Within PBEsol ΔSCF on r2SCAN+rVV10 geometries, a surface Ir atom (bonded to 9 Ir, and to S of the adsorbate; 0.1 Å above the adsorbate-free surface's top heavy atom; one of 3 alike) beside adsorbed atomic S on bare (111)-oriented iridium surface (adsorbed at a surface density of 0.98 × 10¹⁴ per cm²) is found to have an Ir 4f7/2 binding energy (referenced to the Fermi level, calibrated to one measured line) of 60.56 eV and an Ir 4f7/2 binding energy shift relative to the substrate peak of -0.25 eV.